First-principles data

When a C atom (in C4H13N2Zr; bonded to 3 H and N; C-N 1.44 Å) of the adsorbed product of the step O-Zr(NMe2)3* → O-ZrH(NMe2)2* + MeN=CH2 (earlier: Zr(NMe2)4 binds at O-H and loses NMe2 as HNMe2) on SiO2(101) (α-cristobalite, single SiOH: 4.9 nm⁻²) (θ = 0.61 nm⁻²) is calculated with PBEsol ΔSCF on r²SCAN+rVV10 geometries (remark: its lab check passed, but had no case like this; the product may have lower forms), the C 1s XPS peak position on a binding-energy scale zeroed at the adsorbate-free surface's vacuum level and calibrated with one measured line is 291.41 eV.